Calculated properties

crystal; symmetry; functional; minimum optical phonon frequency ω_min at the Γ point (imaginary modes negative) [1/cm]
Nb3W2; I4/mmm; r2SCAN; 84.37